- tetragonal GeO2Sn (P4mm, tetragonal), -1.5% (001) biaxial strain: r2SCAN+rVV10 (remark: without LO-TO splitting) highest optical phonon frequency at Γ 527 1/cm
- Zn2SSe (P3m1), at 4 GPa: PBEsol (remark: without LO-TO splitting) highest optical phonon frequency at Γ 329 1/cm